formula; system; theory; remark; shortest bond from adsorbate Cl to surface Pt [Å]; longest Cl-Si bond length within the adsorbate [Å]; Si-H bond length within the adsorbate [Å]
SiHCl3 on Si-terminated PtSi(011) (cell axes b < a < c) pre-covered with 17.7 Pt/nm²; cell cross-section 1.58 nm^2; rev-vdW-DF2; "an adsorbed state may be short-lived; it may split as it lands"; 2.77; 2.08; 1.51